Calculated properties

Calculations on PbZrO3 [Amm2] (-0.8% biaxial strain in the (010) plane) with PET-OMat-S (machine-learned potential) yield an E(ε) − E(0) of 1.178 meV atom⁻¹ and an average in-plane stress (tensile positive) of -1.634 GPa.
Calculations on HfZrGeSnO8 [I-4] with SevenNet-0 (machine-learned potential) yield a heat of formation of -2.5 eV/atom.
With GGA-PBEsol, we obtain for Al3InN4 [I4/mmm] (+2.4% uniaxial strain along [001]) a mean lateral strain ε_lat of -0.676 %.
With GGA-PBEsol, we obtain for LiSr4Mg [I422] (biaxially strained by +3% in the (100) plane) a lattice constant c of 7.143 Å, a theoretical density of 2.424 g/cm^3, an average distance from each atom to its closest neighbor of 3.611 Å, a minimum first-shell coordination distance d_min of Sr of 3.630 Å, a maximum distance from Sr to its first-shell neighbors of 4.669 Å and an out-of-plane strain normal to (100) of -3.538 %.
In experiments on CdSe (P63mc), the bulk modulus is 53 GPa. Calculations on zinc-blende CdSe with GGA-PBEsol yield a bulk modulus of 52 GPa.
With MACE-MPA-0 (machine-learned potential), we obtain for MgZnAsBr [R3m] a heat of formation of -0.5 eV/atom.
With MACE-MPA-0 (machine-learned potential), we obtain for Mg4Zn3O7 [R-3m] (R-3m site ordering, fraction of unlike pairs = 43%) a bulk modulus of 160 GPa.
Calculations on PbCd2F6 [I4/mmm] with PET-MAD-S 1.6 (machine-learned potential) yield an elastic tensor component C44 of 21.35 GPa, a VRH Poisson's ratio of 0.365, a polycrystalline longitudinal sound velocity of 4.358 km/s, a shear sound speed (polycrystalline) of 2.011 km/s and a θD from elastic constants of 277.8 K.
In experiments on WSe2 (hexagonal, P63/mmc), the density is 9 g/cm³. With rVV10, we obtain for WSe2 [Pnma] a theoretical density of 8.585 g/cm^3, an average distance from each atom to its closest neighbor of 2.586 Å, a lattice parameter along the a axis of 6.001 Å, a b-axis lattice constant of 3.353 Å, a lattice constant c of 13.14 Å and a ⟨dNN⟩ (Se site, 3-fold coordination) of 2.613 Å.
Calculations on CdMn2Te3 [P3m1] (+1% axial strain in the [0001] direction) with GGA-PBE yield a cell volume per atom of 26 Å^3/atom.
Calculations on Fe6CoPt [P4/mmm] (+0.5% biaxial strain in the (001) plane) with PET-OMat-S (machine-learned potential) yield a cell volume per atom of 12 Å^3/atom.
With GGA-PBE, we obtain for InGaSeTe [P4_2/mcm] a relative energy vs. Fmmm ordering of 0.850 meV atom⁻¹.